Computed values

- HfMo2O8 in P-3m1, -2.4% biaxial strain in the (0001) plane: r2SCAN+D3(BJ) energy relative to the unstrained cell 7.126 meV/atom, mean in-plane stress, positive in tension -2.955 GPa
- monoclinic HgHf2I2Br2 in C2/m, in the unit cell of Ti2HgI2Br2: PET-OMAD-S (machine-learned potential) (remark: without LO-TO splitting) top optical phonon 192 cm-1
- rhombohedral GaNiLa2 in R3m: r2SCAN+SOC volume 25 Å³/atom
- tetragonal VZrSb in I4/mmm: PET-MAD-S 1.6 (machine-learned potential) lowest optical phonon at the zone centre (negative if imaginary) 40.30 cm⁻¹